At the PET-OMat-S+D3(BJ) (machine-learned potential) level, a two-dimensional structure of bismuthyl iodide (uniaxial strain εxx = +1%, x ∥ shortest lattice vector) shows an energy relative to the unstrained cell of 0.592 meV/atom and a uniaxial stress, positive in tension of 0.711 N/m. At the r2SCAN level, Li2BiPF12 (space group #2) shows a volume of 12.1 Å³/atom. According to PBEsol, PtNi3GeSi3 (space group #6) (+2% equibiaxial strain in (010)) has a density of states within about 0.2 eV of the Fermi level of 0.337 states/eV per atom. According to MACE-MPA-0 (machine-learned potential), InGaPSb (space group R3m) (+1.5% biaxial strain in the (0001) plane, other dimensions held) has a lowest optical phonon at the zone centre (negative if imaginary) of 49.07 cm⁻¹. According to PET-MAD-S 1.6 (machine-learned potential), ZrTa3Si2 (space group #26) (-1.5% equibiaxial strain in (001)) has an energy relative to the unstrained cell of 7.614 meV/atom and a mean in-plane stress, positive in tension of -5.075 GPa. At the AM05 level, HfSnS4 (space group Imma) shows a hole mass (harmonic mean over directions) of 0.704 m_e. At the PBEsol level, ordered Mg0.375Zn0.625Te (space group #6) shows a mean electron mass of 0.11 m_e. At the PBE level, rock-salt lanthanum antimonide shows a density of 6.172 g/cm³, a mean distance to the nearest neighbour of 3.273 Å, a lattice constant a of 6.546 Å and a mean distance from the La site to its 6 nearest neighbours of 3.273 Å. In experiments on LaSb (Fm-3m), a = 6.488 Å (NaCl type). At the PBEsol level, a sheet of MoSSe shows a lowest optical phonon at the zone centre (negative if imaginary) of 122.8 cm⁻¹. According to PBE0@PBE, GaAl2P3 (space group #156) (at the lattice parameters of GaAl2As3) has a calculated smallest direct gap of 2.680 eV. According to PET-OMat-S (machine-learned potential), Hf3AlN (space group #63) (+2.25% (001) biaxial strain, out-of-plane dimension fixed) has an energy relative to the unstrained cell of 17.70 meV/atom and a mean in-plane stress, positive in tension of 7.047 GPa. At the MACE-MPA-0 (machine-learned potential) level, Co3Ni4Cu3 (space group P3m1) (+2% biaxial strain in the (0001) plane) shows a volume of 11.5 Å³/atom. At the rev-vdW-DF2 level, RhCo (space group #187) shows a density of states within about 0.2 eV of the Fermi level of 1.248 states/eV per atom, a mean Fermi velocity of 3.336 10⁵ m/s, a spin polarisation near the Fermi level of -6.52 % and a largest spin moment on one atom of 1.851 μB. According to PBEsol, Sn3S2Se (space group #164) has a volume of 24.5 Å³/atom. At the PBEsol level, BaPbNiO3 (space group Imm2) (at 2.5 GPa) shows a volume of 15.1 Å³/atom. At the PBE level, LiLaHfTiO6 (space group #216) shows a volume of 12.8 Å³/atom. At the PBE level, LaBiAl2O6 (space group #121) shows a lattice constant a of 5.371 Å, a lattice constant c of 7.681 Å, a density of 7.461 g/cm³ and a mean distance to the nearest neighbour of 2.037 Å. According to PBE, In2AlGaO6 (space group #146) (remark: doubtful) has a hole mass (harmonic mean over directions) of 1.889 m_e. At the r2SCAN level, TlIn2 (space group #191) (remark: doubtful: differences from other cells or methods may come from unequal k-meshes, smearings or other settings) shows a lowest optical phonon at the zone centre (negative if imaginary) of 27.25 cm⁻¹. At the GFN1-xTB (tight binding) level, SnSi2 (space group #156) shows a volume of 25.1 Å³/atom. At the PBE+D3(BJ) level, As2O3 (space group P-3m1) shows a mean electron mass of 0.29 m_e. At the bond-order (force field) level, ordered CdSe0.5Te0.5 (space group #160) (-1% equibiaxial strain in (0001)) (remark: without LO-TO splitting) shows a top optical phonon of 217 cm-1. At the PBEsol level, Au3In2Sn (space group #12) shows a density of states within about 0.2 eV of the Fermi level of 0.287 states/eV per atom. At the revPBE level, Rb2LiBiCl6 (space group #123) shows a hole mass (harmonic mean over directions) of 0.240 m_e. At the PBE level, Ti4Pt3RuSi8 (space group Pm) shows an energy of formation of -0.49 eV/atom. According to PBE, InBNP (space group #156) (at 5 gigapascals) has a bulk modulus of 147 GPa. At the PBEsol level, Ti2NiCN2 (space group #156) shows a volume of 9.8 Å³/atom. At the MS2 level, MgSnS2 (space group #99) (remark: doubtful) shows a hole mass (harmonic mean over directions) of 0.349 m_e. According to PBEsol, LaPd2Si2 (space group I4/mmm) has an energy of formation of -0.99 eV/atom. At the PBE+D3 level, BiSbSe3 (space group #160) (remark: without LO-TO splitting) shows a top optical phonon of 192 cm-1. According to PET-OMAD-S (machine-learned potential), a two-dimensional structure of InScSTe2 has a lowest optical phonon at the zone centre (negative if imaginary) of 27.67 cm⁻¹. At the PBEsol+D3(BJ) level, ordered SnTe1.5S0.5 (space group #8) shows a calculated band gap of 0.00 eV.